Simulation summary

When a surface W atom (bonded to 10 W, and to N of the adsorbate; 0.1 Å above the adsorbate-free surface's top heavy atom; one of 4 alike) beside reacted Ta(NMe2)5 (split into C8H24N4Ta (on W) and C2H6N (on W)) on adsorbate-free W(110) (surface concentration Γ = 0.88 nm⁻²) is calculated with PBEsol ΔSCF on r²SCAN+rVV10 geometries (remark: its lab check passed, but had no case like this; other products may be lower), the core-level W 4f7/2 binding energy (from the Fermi level, calibrated to one measured line) is 31.24 eV and the core-level W 4f7/2 binding-energy shift (relative to the substrate's own line) is -0.16 eV.